Computed values

reaction RuO(cod)* → RuO* + cod* on Ru(0001), cod: 1,5-cyclooctadiene; harmonic transition-state theory on optB88-vdW//rev-vdW-DF2 (remark: the same calculation in rev-vdW-DF2 missed its lab check on barriers; the saddle has no imaginary mode on a rigid slab; DFT didn't follow the whole path); log10 of the forward rate constant in s⁻¹ at 200 °C: -3.7; log10 of the forward rate constant in s⁻¹ at 300 °C: -1.0; log10 of the forward rate constant in s⁻¹ at 400 °C: 0.9; log10 k_b (s⁻¹ per site, unit coverages) at 300 °C: 2.5
elementary step cyclo[CH2CH2CH2CH2CH2CH2]* → cyclo[CH2CH2CH2CH2CH2CH]* + H* on the Mo(110) surface; harmonic transition-state theory on r²SCAN+rVV10//rev-vdW-DF2 (remark: the same calculation in rev-vdW-DF2 missed its lab check on barriers); log10 of the forward rate constant in s⁻¹ at 200 °C: 6.5; log10 of the forward rate constant in s⁻¹ at 300 °C: 7.5; log10 of the forward rate constant in s⁻¹ at 400 °C: 8.2; log10 k_b (s⁻¹ per site, unit coverages) at 300 °C: 3.5; reactive sticking coefficient at 300 °C (log10): -1.2